First-principles data

formula; symmetry; theory; result
Zn6SeTe5; P3m1; MACE-MPA-0+D3(BJ) (machine-learned potential); "shear modulus (Hill average) 19.38 GPa; Young's modulus (Hill average) 51.63 GPa; elastic constant C11 78.67 GPa; elastic constant C12 42.89 GPa; elastic constant C13 30.13 GPa; elastic constant C33 98.40 GPa"
trigonal ordered WSe1.25Te0.75; #156; MACE-MPA-0+D3(BJ) (machine-learned potential); "shear modulus (Hill average) 32.01 GPa; Young's modulus (Hill average) 80.92 GPa; elastic constant C11 151.1 GPa; elastic constant C12 30.11 GPa; elastic constant C13 22.78 GPa; elastic constant C33 82.76 GPa"
trigonal SnSi5Ge6; #156; PET-OMat-S (machine-learned potential); "shear modulus (Hill average) 45.25 GPa; Young's modulus (Hill average) 110.4 GPa; elastic constant C11 131.5 GPa; elastic constant C12 34.84 GPa; elastic constant C13 28.60 GPa; elastic constant C33 144.7 GPa"
orthorhombic Sn2TiSiO8; #71; rigid-ion Morse (force field); "shear modulus (Hill average) 120.7 GPa; Young's modulus (Hill average) 309.8 GPa; highest zone-centre vibration of the computed cell 918.5 cm⁻¹; energy of mixing from SnSiO4 and SnTiO4 in the Cmmm structure 18.42 meV/atom; Poisson's ratio (Hill average) 0.283; longitudinal speed of sound in a polycrystal 8.337 km/s"